DFT results

Within DFT-PBEsol, the solute Al on the (111) surface of Cu (space group Fm-3m) (unreconstructed, with the B step (close-packed, with a triangular microfacet), on the vicinal (332) surface with terraces 11.7 Å wide, one Al per 7.6 Å of step, with Al as an adatom on the terrace, in an fcc hollow) (remark: not checked against measurements; on a coarse k-mesh) is found to have an energy above the most favorable adatom position on the terrace of 0.01 eV.

The solute Sn on the (0001) surface of Ru (space group P63/mmc) (unreconstructed, with the A step (close-packed, with a square microfacet), on the vicinal (01-19) surface with terraces 10.5 Å wide on average, between A and B steps in turn, one Sn per 8.1 Å of step, with Sn as an adatom on the terrace, in an fcc hollow) was studied in DFT-PBEsol (remark: not checked against measurements; on a coarse k-mesh), where its energy above the most favorable adatom position on the terrace equals 0.10 eV.